Computed values

When Y2Zn7Al (space group P-4m2, No. 115) is calculated with r2SCAN meta-GGA (remark: metallic, and in good metals electrons carry most of the heat), the Pugh's ductility index (B/G) is 2.32, the longitudinal sound velocity is 4.68 km/s, the shear-wave speed cs is 2.45 km/s, the vm is 2.74 km/s, the θD is 312 K and the theoretical minimum κL is 0.78 W m-1 K-1. We ran r2SCAN meta-GGA on K3Tl3PtO8 (space group R-3m, No. 166) and found that its Pugh's ductility index (B/G) is 2.23, its longitudinal sound velocity is 4.20 km/s, its shear-wave speed cs is 2.23 km/s, its vm is 2.49 km/s, its θD is 293 K and its theoretical minimum κL is 0.75 W m-1 K-1. We ran r2SCAN meta-GGA on MoMn2P12 (space group C2/c, No. 15) and found that its Pugh's ductility index (B/G) is 1.14, its longitudinal sound velocity is 8.57 km/s, its shear-wave speed cs is 5.45 km/s, its vm is 5.99 km/s, its θD is 732 K and its theoretical minimum κL is 1.8 W m-1 K-1. When ordered Mg0.25Zn0.75Zr (space group P4/mmm, No. 123) is calculated with r2SCAN meta-GGA (remark: metallic, and in good metals electrons carry most of the heat), the Pugh's ductility index (B/G) is 2.23, the longitudinal sound velocity is 5.05 km/s, the shear-wave speed cs is 2.67 km/s, the vm is 2.99 km/s, the θD is 333 K and the theoretical minimum κL is 0.81 W m-1 K-1. We ran r2SCAN meta-GGA on Sc2TiAs3 (space group I4/mmm, No. 139) (remark: metallic, and in good metals electrons carry most of the heat) and found that its Pugh's ductility index (B/G) is 1.51, its longitudinal sound velocity is 6.00 km/s, its shear-wave speed cs is 3.56 km/s, its vm is 3.94 km/s, its θD is 437 K and its theoretical minimum κL is 1.0 W m-1 K-1. When Ca4AgIn12 (space group Im-3m, No. 229) is calculated with r2SCAN meta-GGA (remark: metallic, and in good metals electrons carry most of the heat), the Pugh's ductility index (B/G) is 2.26, the longitudinal sound velocity is 3.40 km/s, the shear-wave speed cs is 1.79 km/s, the vm is 2.00 km/s, the θD is 202 K and the theoretical minimum κL is 0.45 W m-1 K-1. We ran r2SCAN meta-GGA on Nb2VCo9 (space group P4/mmm, No. 123) (remark: metallic, and in good metals electrons carry most of the heat) and found that its Pugh's ductility index (B/G) is 2.11, its longitudinal sound velocity is 6.38 km/s, its shear-wave speed cs is 3.44 km/s, its vm is 3.84 km/s, its θD is 506 K and its theoretical minimum κL is 1.4 W m-1 K-1. We ran r2SCAN meta-GGA on MnPdGa2 (space group P4/mmm, No. 123) (remark: metallic, and in good metals electrons carry most of the heat) and found that its Pugh's ductility index (B/G) is 2.48, its longitudinal sound velocity is 4.56 km/s, its shear-wave speed cs is 2.33 km/s, its vm is 2.62 km/s, its θD is 320 K and its theoretical minimum κL is 0.87 W m-1 K-1. We ran r2SCAN meta-GGA on NiIr2Zn5 (space group I4/mmm, No. 139) (remark: metallic, and in good metals electrons carry most of the heat) and found that its Pugh's ductility index (B/G) is 3.92, its longitudinal sound velocity is 4.51 km/s, its shear-wave speed cs is 1.97 km/s, its vm is 2.22 km/s, its θD is 280 K and its theoretical minimum κL is 0.84 W m-1 K-1. When Na2Sn(BO3)2 (space group R-3, No. 148) is calculated with r2SCAN meta-GGA, the Pugh's ductility index (B/G) is 1.87, the longitudinal sound velocity is 6.39 km/s, the shear-wave speed cs is 3.57 km/s, the vm is 3.97 km/s, the θD is 536 K and the theoretical minimum κL is 1.5 W m-1 K-1. We ran r2SCAN meta-GGA on Sr2CaF6 (space group Immm) and found that its Pugh's ductility index (B/G) is 2.14, its longitudinal sound velocity is 5.66 km/s, its shear-wave speed cs is 3.04 km/s, its vm is 3.39 km/s, its θD is 407 K and its theoretical minimum κL is 1.1 W m-1 K-1. We ran r2SCAN meta-GGA on BaSr2PdO5 (space group Immm, No. 71) and found that its Pugh's ductility index (B/G) is 1.85, its longitudinal sound velocity is 5.64 km/s, its shear-wave speed cs is 3.16 km/s, its vm is 3.52 km/s, its θD is 422 K and its theoretical minimum κL is 1.1 W m-1 K-1. When PdAg2Zn9 (space group P-1, No. 2) is calculated with r2SCAN meta-GGA (remark: metallic, and in good metals electrons carry most of the heat), the Pugh's ductility index (B/G) is 2.66, the longitudinal sound velocity is 4.34 km/s, the shear-wave speed cs is 2.17 km/s, the vm is 2.44 km/s, the θD is 297 K and the theoretical minimum κL is 0.81 W m-1 K-1. When Hf6CoAl2 (space group P-62m, No. 189) is calculated with r2SCAN meta-GGA (remark: metallic, and in good metals electrons carry most of the heat), the Pugh's ductility index (B/G) is 1.77, the longitudinal sound velocity is 4.39 km/s, the shear-wave speed cs is 2.49 km/s, the vm is 2.77 km/s, the θD is 307 K and the theoretical minimum κL is 0.72 W m-1 K-1. When CoPt4Cu (space group P4/mmm, No. 123) is calculated with r2SCAN meta-GGA (remark: metallic, and in good metals electrons carry most of the heat), the Pugh's ductility index (B/G) is 2.70, the longitudinal sound velocity is 4.49 km/s, the shear-wave speed cs is 2.23 km/s, the vm is 2.51 km/s, the θD is 309 K and the theoretical minimum κL is 0.86 W m-1 K-1. When Sr5Fe5O14 (space group Pmmm, No. 47) is calculated with r2SCAN+U (remark: metallic, and in good metals electrons carry most of the heat), the Pugh's ductility index (B/G) is 1.75, the longitudinal sound velocity is 7.01 km/s, the shear-wave speed cs is 3.99 km/s, the vm is 4.44 km/s, the θD is 577 K and the theoretical minimum κL is 1.6 W m-1 K-1. When Sr4SiP4 (space group P42/nmc) is calculated with r2SCAN+rVV10, the Pugh's ductility index (B/G) is 1.62, the longitudinal sound velocity is 5.27 km/s, the shear-wave speed cs is 3.06 km/s, the vm is 3.40 km/s, the θD is 339 K and the theoretical minimum κL is 0.71 W m-1 K-1. When Cd(H2PO3)2·H2O (space group P-1, No. 2) is calculated with r2SCAN+rVV10, the Pugh's ductility index (B/G) is 2.21, the longitudinal sound velocity is 4.45 km/s, the shear-wave speed cs is 2.36 km/s, the vm is 2.64 km/s, the θD is 364 K and the theoretical minimum κL is 1.1 W m-1 K-1. When TiMnGe (space group P-62m, No. 189) is calculated with r2SCAN meta-GGA (remark: metallic, and in good metals electrons carry most of the heat), the Pugh's ductility index (B/G) is 1.51, the longitudinal sound velocity is 5.81 km/s, the shear-wave speed cs is 3.45 km/s, the vm is 3.82 km/s, the θD is 458 K and the theoretical minimum κL is 1.1 W m-1 K-1. We ran r2SCAN meta-GGA on YbSb2S4 (space group Pnma) (remark: metallic, and in good metals electrons carry most of the heat) and found that its Pugh's ductility index (B/G) is 1.63, its longitudinal sound velocity is 3.16 km/s, its shear-wave speed cs is 1.84 km/s, its vm is 2.04 km/s, its θD is 210 K and its theoretical minimum κL is 0.45 W m-1 K-1. When La2FeCo3Si4 (space group P-4m2, No. 115) is calculated with r2SCAN meta-GGA (remark: metallic, and in good metals electrons carry most of the heat), the Pugh's ductility index (B/G) is 1.42, the longitudinal sound velocity is 5.69 km/s, the shear-wave speed cs is 3.43 km/s, the vm is 3.79 km/s, the θD is 444 K and the theoretical minimum κL is 1.1 W m-1 K-1. When CsHTe (space group Amm2) is calculated with r2SCAN+rVV10, the Pugh's ductility index (B/G) is 2.15, the longitudinal sound velocity is 2.28 km/s, the shear-wave speed cs is 1.22 km/s, the vm is 1.36 km/s, the θD is 124 K and the theoretical minimum κL is 0.25 W m-1 K-1. When CaFeCoGe2 (space group I-4m2) is calculated with r2SCAN meta-GGA (remark: metallic, and in good metals electrons carry most of the heat), the Pugh's ductility index (B/G) is 1.46, the longitudinal sound velocity is 5.20 km/s, the shear-wave speed cs is 3.11 km/s, the vm is 3.44 km/s, the θD is 400 K and the theoretical minimum κL is 0.97 W m-1 K-1. We ran r2SCAN meta-GGA on Y3Pt4In4 (space group Immm, No. 71) (remark: metallic, and in good metals electrons carry most of the heat) and found that its Pugh's ductility index (B/G) is 3.73, its longitudinal sound velocity is 3.80 km/s, its shear-wave speed cs is 1.69 km/s, its vm is 1.91 km/s, its θD is 203 K and its theoretical minimum κL is 0.51 W m-1 K-1.